First-principles data

1. Na$_{2}$BiAsSe$_{4}$ (#10): HSE06 calculated least direct gap 1.68 eV, calculated band gap with spin-orbit coupling 1.06 eV, calculated least direct gap with spin-orbit coupling 1.46 eV
2. SrGa$_{2}$Br$_{4}$ (#12): HSE06 calculated least direct gap 3.30 eV, calculated band gap with spin-orbit coupling 3.08 eV
3. InCm$_{2}$SbO$_{7}$ (#74): r2SCAN calculated least direct gap 2.17 eV
4. C$_{12}$H$_{9}$BrN$_{2}$O (#2): HSE06 calculated least direct gap 3.56 eV, calculated band gap with spin-orbit coupling 3.53 eV
5. Tm$_{2}$CdS$_{4}$ thiospinel: HSE06 (remark: 4f levels left out) calculated least direct gap 2.14 eV [experiment: band gap 2.4 eV (spinel)]
6. CaThN2 (I41/amd): r2SCAN calculated least direct gap 1.33 eV, calculated band gap with spin-orbit coupling 0.94 eV
7. BaCuFeF$_{7}$ (#5): r²SCAN+U calculated least direct gap 2.97 eV
8. triclinic NaCo2(SO3)2(OH)·H2O (P-1, #2): r²SCAN+U+rVV10 calculated least direct gap 3.43 eV
9. C$_{6}$H$_{14}$O$_{6}$ (#4): HSE06 calculated least direct gap 7.28 eV, calculated band gap with spin-orbit coupling 7.11 eV
10. sodium persulfate (#2): HSE06 calculated least direct gap 6.35 eV, calculated band gap with spin-orbit coupling 6.35 eV
11. Pb$_{2}$InPuBr$_{8}$ (#10): HSE06 calculated least direct gap 2.19 eV
12. Rb$_{3}$Y$_{2}$SbTe$_{6}$ (#12): r²SCAN+rVV10 calculated least direct gap 2.23 eV, calculated band gap with spin-orbit coupling 1.98 eV
13. CaLaSbTe (#160): HSE06 calculated least direct gap 1.53 eV, calculated band gap with spin-orbit coupling 0.58 eV, calculated least direct gap with spin-orbit coupling 1.40 eV
14. BiInMoO$_{6}$ (#163): r2SCAN calculated least direct gap 1.30 eV, calculated band gap with spin-orbit coupling 0.92 eV
15. C$_{10}$H$_{7}$Cl$_{2}$NO (#2): HSE06 calculated least direct gap 3.36 eV, calculated band gap with spin-orbit coupling 3.31 eV
16. Cu$_{2}$AlF$_{6}$ (#58): HSE06 calculated least direct gap 0.54 eV
17. BaHI$_{3}$O$_{9}$ (#14): HSE06 calculated least direct gap 4.82 eV, calculated band gap with spin-orbit coupling 4.63 eV, calculated least direct gap with spin-orbit coupling 4.73 eV
18. KRa$_{2}$Cr$_{2}$F$_{11}$ (#139): r²SCAN+U calculated least direct gap 4.14 eV, calculated band gap with spin-orbit coupling 4.07 eV
19. KAtBr2 (R-3m): r²SCAN+rVV10 calculated least direct gap 1.86 eV, calculated band gap with spin-orbit coupling 1.32 eV, calculated least direct gap with spin-orbit coupling 1.44 eV
20. C$_{4}$H$_{4}$CdN$_{10}$ (#60): HSE06 calculated least direct gap 1.76 eV, calculated band gap with spin-orbit coupling 1.76 eV
21. KLiPaCl$_{6}$ (#163): HSE06 calculated least direct gap 3.47 eV
22. Cs$_{2}$NpO$_{2}$(SO$_{4}$)$_{2}$ (#14): r2SCAN calculated least direct gap 1.29 eV, calculated band gap with spin-orbit coupling 0.91 eV
23. Ca$_{5}$Ta$_{4}$O$_{15}$ (#165): HSE06 calculated least direct gap 5.32 eV, calculated band gap with spin-orbit coupling 5.19 eV, calculated least direct gap with spin-orbit coupling 5.24 eV
24. SrPb$_{2}$GeTe$_{4}$ (#10): HSE06 calculated least direct gap 1.23 eV, calculated band gap with spin-orbit coupling 0.34 eV, calculated least direct gap with spin-orbit coupling 0.58 eV